GW (G0W0 from PBE) predicts that Si2CO6 (C2) (+2.4% uniaxial strain along [010]) has a theoretical smallest direct gap of 9.444 eV.